crystal  symmetry  method  states at the Fermi level [per eV per atom]
Ba1 P1 Pt1  P2$_{1}$/c, no. 14  r²SCAN+rVV10  0.037
Ru2 Ta3 V1  Cmmm, no. 65  DFT (r2SCAN)  0.45
Gd3 Hg2 Ni2  Cmmm, no. 65  DFT (r2SCAN)  0.62
La1 Se5 Y4  C2/m, no. 12  DFT (r2SCAN)  0.49
Al8 Ni1 Y2  P4/mmm, no. 123  DFT (r2SCAN)  0.26
Bi6 Pd5  Immm, no. 71  DFT (r2SCAN)  0.42
Ag5 Ca1 Zn2  Immm, no. 71  DFT (r2SCAN)  0.33
Ge2 La3 Ru1  Pnma, no. 62  DFT (r2SCAN)  0.58
B8 Li1 Ta3  P6/mmm, no. 191  DFT (r2SCAN)  0.21
Co2 Fe8 Rh1  C2/m, no. 12  DFT (r2SCAN)  0.34
Y3AgGa3Ge2  P-62m  DFT (r2SCAN)  0.38
Ga3 Ni3 Zn1  Ia$\bar{3}$d, no. 230  DFT (r2SCAN)  0.33